| compound | symmetry | system | theory | remark | result |
|---|---|---|---|---|---|
| bare amorphous InGaZnO4 | - | F atom (bonded to Zn and In of the surface) of reacted NF3 (split into NO (with O from the slab, on O), F (on In and Zn) and 2 × F (on Ga)), coverage 0.86 per nm² | PBEsol ΔSCF on r2SCAN+rVV10 geometries | not checked against measurements; one small patch, and a learned potential made the glass; other products may be lower | ΔEB(F 1s) relative to N-bonded F in NF3 gas -4.02 eV |
| bare (110) face of NiAl | - | surface Al atom (bonded to 6 Ni and 4 Al, and to O of the adsorbate; 0.1 Å above the adsorbate-free surface's top heavy atom) beside intact adsorbed NO, adsorbed at a surface density of 1.08 × 10¹⁴ per cm² | r2SCAN on r2SCAN+rVV10 geometries | - | ground-state q_Bader(Al) 1.88 e; Bader charge of Al with the core hole (hole charge included) 0.70 e |
| Co/Si-terminated CoSi(100) with adsorbed SiI3CH2CHCH2 | - | - | optB88-vdW//rev-vdW-DF2 | the same calculation in rev-vdW-DF2 missed its lab check on binding energies | harmonic Gibbs free energy of adsorption at 10 Pa and 200 °C -0.77 eV; harmonic Gibbs free energy of adsorption at 10 Pa and 300 °C -0.45 eV; harmonic Gibbs free energy of adsorption at 10 Pa and 400 °C -0.13 eV |
| (2×1)-reconstructed Ge(100) surface with each dimer atom capped by a single H | - | etch step (*Ge)2(*GeH)GeH + CF2(g) → (*Ge)2GeH-CF2-*GeH (CF2 inserting into the Ge-Ge dimer bond), in-plane cell area of 1.28 nm² | HSE06-D3(BJ)//r2SCAN+rVV10 | r2SCAN+rVV10 missed its lab check on barriers | forward barrier from the adsorbed state 0.76 eV; transition-state energy relative to the separated reactants 0.60 eV; reverse barrier 2.66 eV; overall Ea (max. rise from any state to a later state) 0.76 eV |
| MeSO3H adsorbed on Si0.5Ge0.5(100)-(2×1), with one H on each dimer atom | - | molecular adsorption, coverage 0.82 nm⁻² | r2SCAN+rVV10 | one random arrangement of the alloy | substrate deformation energy E_def,sub 0.02 eV; adsorbate strain energy (distortion/interaction analysis) 0.02 eV; adsorbate-surface interaction energy E_int at the adsorbed geometry -0.49 eV; nonlocal correlation contribution to the adsorption energy (dispersion) -0.24 eV |
| ZB AlN containing zirconium dopants on 12.5% of cation sites and compensating cation vacancies at a site fraction of 4.17% | - | zero pressure, one Al40Zr6N48 SQS | DFT (LDA) | not checked against measurements | a-axis lattice constant 4.406 Å |
| Gd-doped, O-deficient tetragonal ZrO2 (P42/nmc) with Gd on 6.25% of cation sites and compensating vacancies on 1.56% of O sites | - | εxx = εyy = -1% referred to the polar phase's (001) plane, this phase's own lowest-energy orientation, one SQS realization, Zr30Gd2O63 | r2SCAN+rVV10 | - | density (ρ) 6.251 g/cm³; effective frequency of the polar phonons 231 cm-1 |
| H loss from Ta(CH3O)3(NH3)* to give Ta(CH3O)3(NH2)* and H* on the N-terminated (10-11) facet of epsilon-TaN | - | - | optB88-vdW//rev-vdW-DF2 | the same calculation in rev-vdW-DF2 missed its lab check | Ea from the adsorbed reactant 0.44 eV |
| O at the Σ11(332)[1-10] STGB in bcc Mo | - | interstitial solute, N/A = 1.07 nm⁻² | PBEsol + Landauer transport | the same calculation in r2SCAN missed its lab check on pure metals' clean boundaries; may not be converged | ΔγGB (specific resistance change from the clean GB) 0.008 fΩ m²; areal resistance 0.894 fΩ m²; R̄ 52.7 %; Landauer G/A 0.5898 ×10¹⁵ S/m² |
| Y atom adsorbed on free-standing graphene containing a divacancy with 4 N-for-C substitutions around its edge | - | - | HSE06+rVV10 on r2SCAN+rVV10 geometries | not checked against measurements; leaving the opening costs more | barrier to cross the sheet from its landing position 2.41 eV |
| Al3Ni2 | P-3m1 | O_{i} defect, most stable site, O next to 4 Al, host Ni displaced off the lattice sites, O taken from O2 gas | PBEsol on rescaled r2SCAN geometries | not checked against measurements | heat of solution without zero-point correction -2.52 eV; ΔE_sol (with r2SCAN ZPE correction) -2.50 eV |
| SiCl2(ads) → SiCl(ads) + Cl(ads) on the Rh(211) surface | - | - | r2SCAN+rVV10//rev-vdW-DF2 | the same calculation in rev-vdW-DF2 missed its lab check; the slab's lower magnetic state isn't used | Ea from the adsorbed reactant 0.03 eV; apparent activation energy relative to the gas-phase reactant -4.47 eV |
| ZnO (zinc oxide) | - | Se_{O} defect, in the q = +2 charge state | DFT-r2SCAN | such values missed their lab check | defect-induced change in the 1s binding energy of one oxygen atom 4.7 Å from the center of the defect (initial-state model, relative to the perfect crystal) 1.29 eV |
| Pd2Si (palladium silicide) | P-62m | freestanding [0001]-oriented nanowire, 0.56 nm in diameter,, wire stoichiometry Pd4Si2, 6 atoms in the 1D unit cell | RPBE on rescaled r2SCAN geometries | not checked against measurements; partly reconstructed from the ideal cut | energy per atom relative to the bulk crystal at 0 K 0.821 eV per atom; excess energy per unit nominal surface area at 0 K 1.26 J/m^2 |
| clean Co(0001) surface | - | surface Co atom (bonded to H and 9 Co; level with the adsorbate-free surface's top heavy atom; one of 2 alike) beside reacted B2H6 (split into B2H5 (on Co) and H (on Co)), adsorbed at a surface density of 1.19 × 10¹⁴ per cm² | RPBE ΔSCF on r2SCAN+rVV10 geometries | its lab check passed, but had no case like this; other products may be lower; about the mean of a spin-split line | Co 2p3/2 CLS relative to the substrate component -0.13 eV |
| H abstraction from SiH2N(C(CH3)(NCH3))(CH3)* by the Si-terminated IrSi(011) surface (lattice constants b < a < c) to give SiHN(C(CH3)(NCH3))(CH3)* and H* | - | - | harmonic transition-state theory on RPBE//rev-vdW-DF2 | the saddle has no imaginary mode on a rigid slab; the barrier may be too low, as DFT didn't follow the whole path | lg(k_fwd/s⁻¹) at 200 °C 10.4; lg(k_fwd/s⁻¹) at 300 °C 10.9; lg(k_fwd/s⁻¹) at 400 °C 11.3; log10 of the reverse rate coefficient in s⁻¹ per surface site at 300 °C, for unit coverages of the reacting species 6.6 |
| Te(SiMe3)2 adsorbed on α-cristobalite SiO2(101) with 4.9 single silanols per nm² | - | molecular adsorption, coverage 0.61 nm⁻² | rev-vdW-DF2//r2SCAN+rVV10 | the same calculation in r2SCAN+rVV10 missed its lab check | Ead (negative values indicate attraction to the surface) -0.77 eV |
| a-Al2O3 with an OH site density of 7.2 sites/nm² | - | bis(tert-butylimido)bis(dimethylamido)molybdenum adsorbed on a full inhibitor layer of ethanol (bound by EtOH + OH* → C2H5O* + H2O; 5.4 per nm²), less one molecule per cell,, supercell area of 1.11 nm² | r2SCAN+rVV10 | crowded by its periodic images; one patch of a glass that a learned potential made; the slab has a lower form | shortest distance from the molecule's H to the surface's Al 2.65 Å; height of the precursor Mo atom above the topmost heavy atom of the undisturbed layer 1.8 Å; Bader charge of the adsorbate 0.01 e |
| bare (100) face of TiN | - | bis(cyclopentadienyl)ruthenium adsorbed on a full inhibitor layer of butanal (bound by butanal → C4H7O* + ½ H2; 5.6 per nm²), less one molecule per cell,, supercell area of 1.78 nm² | transition-state theory on rev-vdW-DF2//r2SCAN+rVV10 | not checked against measurements; with estimated vibrations | Arrhenius desorption activation energy of the intact molecule at 250 °C 0.37 eV; base-10 logarithm of the rate constant for desorption of the intact molecule in s⁻¹ at 150 °C 11.9; base-10 logarithm of the rate constant for desorption of the intact molecule in s⁻¹ at 250 °C 12.8 |
| Hf0.25Zr0.75O2 (Pca2₁) doped with Ce at 6.25% of the cation sublattice | - | zero pressure, one Zr23Hf7Ce2O64 SQS | DFT-PBEsol | not checked against measurements | calculated energy gap (counting any defect levels) 2.09 eV |
| tetragonal rutile tin dioxide | - | V_{Sn} defect, charge -2, spin 1, about Ci symmetry, nucleus: Sn with 6 O at 1.93 to 2.12 Å, 2.1 Å from the atom with the most spin, mean of 2 alike | DD-PBE0 on HSE06 geometries | this charge is never the stable one; the isotropic part lacks core polarization | isotropic ¹¹⁹Sn hyperfine coupling constant A_iso 79.7 MHz; A_dip(¹¹⁹Sn) (A∥ = A_iso + 2A_dip) 3.10 MHz |
| N occupying an interstitial site at the coincidence-site-lattice (CSL) interface of tetragonal MoSi2(110) and WC-structured TaN(0001) with Ta termination | - | Γ = 1/0.71 atoms/nm², 4:9 interface supercell, twisted by 0.1°, TaN lattice strained 2.8% and 2.5% | DFT-PBEsol | the same calculation in r2SCAN missed its lab check; an idealized interface, with no sites tried inside the TaN; the conductor would break within itself first | free-surface minus interface segregation energy per solute atom (Rice-Wang, negative = embrittling), with the solute on the MoSi2 fracture surface -0.01 eV |
| H-covered, 2×2-reconstructed InP(001) surface | - | reaction Ga(C2H5)3(g) + H* → Ga(C2H5)2* + C2H6(g) (exchange with a surface group; the molecule's C atom bonds to the surface group's H atom, and the rest of the molecule stays on the surface) at a surface P atom, one H per dimer, 1.39 nm² cell | RPBE//r2SCAN+rVV10 | not checked against measurements; includes a rearrangement after desorption | maximum uphill energy along the full pathway through desorption, from any state to any later one 0.84 eV |
| NiH + H⁺ + 2e⁻ channel in the electron ionization of gas-phase NiH2 | - | - | r2SCAN-D4//ωB97X-D3(BJ) | not checked against measurements; a ground state's spin is unsure | thermodynamic threshold energy at 0 K 15.82 eV |
| fcc Cu(111) / Al2Mo-terminated R-3c Al5Mo(0001) junction | - | stacking from bottom to top, 4:1 coincidence cell, strain ≤ 1.6%, close-packed rows rotated by 28° from one crystal to the next | DFT-r2SCAN | an idealized interface | interface plane spacing, Cu (lower) / Al5Mo (upper) 2.19 Å; d_min(Cu–Al) across the lower Cu/upper Al5Mo interface 2.49 Å; d_min(Cu–Mo) across the lower Cu/upper Al5Mo interface 2.49 Å |
| BH3 adsorbed on hydroxylated monoclinic HfO2(-111), with 2.3 terminal OH and 2.3 bridging OH per nm² | - | coverage 0.76 per nm², intact | r2SCAN+rVV10 | not checked against measurements; counts from the monomer, though the vapour can be largely dimers | Ead (negative values indicate attraction to the surface) -2.06 eV |
| vacant Si site near the SiO2/Si(001) interface (structural model 3) | - | 0.6 Å into the Si from interface 2, at a site bonded to 2 O + 2 Si, Fermi level at the VBM of Si, against Si | HISS | one site in one model; includes a wider rearrangement of the stack; not converged with the cell's size; not checked against measurements | E^f (q = +2) 3.13 eV; E^f (q = +1) 2.17 eV; E^f (q = 0) 2.60 eV; E^f (q = -1) 4.77 eV; E^f (q = -2) 6.19 eV |
| missing O atom near the interface of amorphous SiO2 with amorphous InGaZnO4, atomistic model 2 | - | interface 1, depth 4.2 Å into a-InGaZnO4, 3 gallium neighbors | TASK | one site in one model; includes a wider rearrangement of the stack; not converged with the cell's size; a lower structure may be missing; the same calculation in HSE06 missed its lab check | effective electron correlation energy, U_eff, of the defect in charge state +1 -0.99 eV |
| aqueous conversion of [TiBr(OH)3(H2O)2] (distorted octahedral, singlet) to [TiBr(OH)3] (tetrahedral, singlet) | - | H₂O(l) used to balance the equation | r2SCAN-D4/SMD//B3LYP-D4 with no outer waters | not checked against measurements | standard-state Gibbs free energy change (25 °C) 8.7 kJ/mol |
| amorphous-phase Ga2O3 | - | O atom (neighbours Ga at 1.83 Å (which has 4 O), Ga at 1.92 Å (5 O), Ga at 1.99 Å (3 O); 3.23 Å from the defect) at an O vacancy (charge 0; the missing O was bonded to 3 Ga; nearest metals Ga at 1.6 Å, Ga at 1.6 Å, Ga at 3.0 Å, Ga at 3.1 Å and Ga at 3.8 Å), broadened by 1 eV, energy scale aligned to the experimental peak of ZnO | r2SCAN with half a core hole | not checked against measurements; a learned potential made the glass | O K-edge XAS peak cross-section (1st of 2 peaks) 1.45 Mb; O K-edge absorption cross section at the 2nd of 2 peaks 0.53 Mb |
| gas-phase dissociative electron attachment e⁻ + tBuNH2 → tBu + NH2⁻ | - | parent molecule: tert-butylamine | r2SCAN-D4//ωB97X-D3(BJ) | not checked against measurements | thermodynamic threshold energy at 0 K 2.65 eV |
| aqueous [MoOF5(OH)]³⁻ | - | pentagonal bipyramidal, doublet | ωB97M-V/SMD//B3LYP-D4 with no outer waters | - | Mo–F Wiberg bond index (min) 0.30; maximum Mo–F Wiberg bond index 0.52; Wiberg bond order between Mo and the oxo ligand 1.48; Wiberg bond order of the Mo–hydroxide bond 0.68 |